Calculated properties

We ran PET-OMat-S (machine-learned potential) on Mn3Co3Ni2N2 (space group P4mm) (remark: without LO-TO splitting) and found that its highest optical phonon frequency at Γ is 669 1/cm.

When a sheet of TiTe2 is calculated with RPBE (remark: without LO-TO splitting), the highest optical phonon frequency at Γ is 255 1/cm.

We ran EAM (force field) on Fe4PtPdNi2 (space group Pmm2) (remark: without LO-TO splitting) and found that its highest optical phonon frequency at Γ is 266 1/cm.

We ran PBE on InGaCdO4 (space group R3m) (remark: without LO-TO splitting) and found that its highest optical phonon frequency at Γ is 580 1/cm.

When HfWN2 (space group P-6m2, no. 187) is calculated with optB88-vdW (remark: without LO-TO splitting), the highest optical phonon frequency at Γ is 602 1/cm.

When HgZnSTe (space group P-4m2, no. 115) is calculated with PBE+D3(BJ) (remark: without LO-TO splitting), the highest optical phonon frequency at Γ is 261 1/cm.

When CsCl-type MnRh is calculated with PET-OMat-S (machine-learned potential) (remark: without LO-TO splitting), the highest optical phonon frequency at Γ is 217 1/cm.

When Sn3N4 (tritin tetranitride) (space group I-43d, no. 220) is calculated with PBE (remark: without LO-TO splitting), the highest optical phonon frequency at Γ is 681 1/cm.